First-principles data

With ωB97M-V//ωB97X-D3(BJ), we obtain for gaseous Mg(allyl) (name: (allyl)magnesium) (remark: not checked against measurements) a first vertical ionization energy of 6.71 eV, an adiabatic ionization potential of 6.52 eV, an electron affinity (vertical) of 0.91 eV, an AEA of 1.10 eV and an anion VDE of 1.70 eV.

With ωB97X-D3(BJ), we obtain for gaseous InMeF(dmp) (name: (3-dimethylaminopropyl)fluoro(methyl)indium) a length of the shortest bond between central In and ligand C of 2.134 Å, a longest centre–ligand distance r_max(In–C) of 2.151 Å, a distance between the indium and fluorine atoms of 2.014 Å, a distance between the indium and nitrogen atoms of 2.338 Å, a C–In–C angle of 142 ° and a smallest angle subtended at indium by its carbon and fluorine neighbours of 106 °.